RbBaHgSb (space group P4/nmm) by r2SCAN -> heat of formation -0.80 eV/atom
Cu3VO4 (space group I-42m) by r2SCAN -> heat of formation -1.32 eV/atom
Al1 B1 O4 V1 (space group P4$_{1}$22, tetragonal) by r²SCAN+U -> heat of formation -2.58 eV/atom
Ba4Mn2ScSbO10F (space group I41md) by r2SCAN -> heat of formation -2.81 eV/atom
Ga3 Mo1 O6 (space group P$\bar{3}$m1, trigonal) by r²SCAN+rVV10 -> heat of formation -1.99 eV/atom
Ag3GaSiO5 (space group P-4) by r2SCAN -> heat of formation -1.46 eV/atom
AuGeSe3 (space group P-1) by r²SCAN+rVV10 -> heat of formation -0.19 eV/atom
Mn2 O5 P1 (space group C2/c, monoclinic) by r²SCAN+U -> heat of formation -2.30 eV/atom
Br1 O6 P2 Pm1 (space group P4$_{3}$2$_{1}$2, tetragonal) by r²SCAN+rVV10 -> heat of formation -2.65 eV/atom
BaCa2MnPHF4 (space group R3m) by r2SCAN -> heat of formation -2.82 eV/atom
Fe2 Si1 Ta3 (space group P2/m, monoclinic) by r2SCAN -> heat of formation -0.33 eV/atom
Al2 Mg1 O4 (space group Imma, orthorhombic), spin polarization neglected by HSE06 -> heat of formation -3.06 eV/atom; vs lab value: Al2 Mg1 O4 (spinel, Fd-3m): formation enthalpy = -552.6 kcal/mol, or -3.423 eV/atom (298.15 K, equilibrium)
Ag1 C12 Ca8 Fe8 La12 Sb7 (space group Fm$\bar{3}$m, cubic) by r2SCAN -> heat of formation -0.55 eV/atom
SrCaMoTe4 (space group Pnma) by r2SCAN -> heat of formation -0.98 eV/atom
N4 Si1 W1 Zn1 (space group R3m, rhombohedral) by r2SCAN -> heat of formation -0.36 eV/atom
As3 Ba1 Cu2 Ta1 (space group P222$_{1}$, orthorhombic) by r2SCAN -> heat of formation -0.60 eV/atom
Ba2SrGe2 (space group P4/mbm) by r2SCAN -> heat of formation -0.60 eV/atom
Nb5Co4Ge (space group C2/m) by r2SCAN -> heat of formation -0.18 eV/atom
Lu4O5 (space group Pbca) by r2SCAN -> heat of formation -3.51 eV/atom
Ge2 O5 Sn1 (space group P2$_{1}$/c, monoclinic) by r²SCAN+rVV10 -> heat of formation -1.75 eV/atom
O1 Se1 W1 (space group Pbca, orthorhombic) by r²SCAN+rVV10 -> heat of formation -1.30 eV/atom
Cu1 Ge1 Mn1 (space group F$\bar{4}$3m, cubic) by r2SCAN -> heat of formation 0.00 eV/atom
Al3 F17 Sn2 (space group P$\bar{1}$, triclinic) by r2SCAN -> heat of formation -3.26 eV/atom
ZrTiO2 (space group P-6) by r2SCAN -> heat of formation -2.81 eV/atom